Computed values

Within HSE06, Cs2FBr (space group #166) is found to have a calculated lowest direct bandgap of 5.567 eV.